| Formula | Case | Functional | Remark | Thermodynamic transition level ε(+1/-1) relative to the valence band maximum of amorphous HfO2 [eV] |
|---|---|---|---|---|
| interstitial H near the interface of amorphous HfO2 on amorphous Al2O3 | 2.3 Å into the amorphous HfO2 from interface 2, bonded to 1 O at charge +1, bonded to 2 Hf at charge -1 | TASK | one site in one model; its depth differs with its charge; the same calculation in HSE06 missed its lab check | 3.17 |
| V_O with added F near the a-HfO2/a-SiO2 interface | 0.3 angstroms inside the HfO2 (amorphous) from interface 1 | r2SCAN | one site in one model; its depth differs with its charge; the same calculation in HSE06 missed its lab check | 2.88 |